alpha-Al2O3 (space group R-3c), interstitial Fe, charge +1, spin 3/2, about Ci symmetry, nucleus: Al with 6 O at 1.84 to 1.98 Å, 3.68 Å from the atom with the most spin, mean of 2 alike
functional: r2SCAN on HSE06 geometries
quadrupole coupling eQVzz/h of ²⁷Al: -2.32 MHz
net spin on the atom (in its Voronoi cell): 0.003 electrons

w-AlN, N_Al, charge -2, spin 1, about Cs symmetry, nucleus: Al with 4 N at 1.86 to 1.92 Å, 2.89 Å from the atom with the most spin
functional: PBEsol on HSE06 geometries
quadrupole coupling eQVzz/h of ²⁷Al: 7.77 MHz
net spin on the atom (in its Voronoi cell): 0.036 electrons